DFT results

* rhombohedral Bi₂Se₃ (R3̄m, #166), nickel dopant on a bismuth site: DFT-HSE06 (remark: a further charge may be stable; this method missed its lab check) highest stable charge 0.00 e, lowest stable charge -1 e
* α-Al2O3 (R-3c), C on Al's site next to Ga on Al's site, charge +3, spin 1, about C1 symmetry, nucleus: Ga with 5 O at 1.84 to 2.11 Å, part of the defect, 3.36 Å from the atom with the most spin: DFT-HSE06 quadrupole coupling eQVzz/h of ⁶⁹Ga 28.0 MHz, field-gradient asymmetry η 0.50, net spin on the atom (in its Voronoi cell) 0.000 electrons
* Ta₄N₃ (I4/mmm, #139), interstitial osmium diffusion, defect rock salt, vacancies ordered: PBEsol on r²SCAN geometries (remark: not checked against measurements) migration barrier (within the (001) plane) 3.14 eV, upper bound on the migration barrier (in all three dimensions) 3.92 eV, solution energy at the highest saddle (against bulk Os) 10.18 eV
* Q³ α-cristobalite SiO₂(101) surface (4.9 SiOH nm⁻²), band of the torsion of OH bonded to Si (mixed with the bend of SeH bonded to Hf; one mode per cell) at the reacting site after the step O-HfCl3* + H2Se → O-HfCl2(SeH)* + HCl (earlier: HfCl4 binds at O-H and loses Cl as HCl), cell area 1.6 nm²: DFT-PBEsol (remark: not checked against measurements; the product may have lower forms; less sure, as it couples to atoms that were held; rough, from few k-points) infrared intensity (per cell, summed over both in-plane directions) 28 km/mol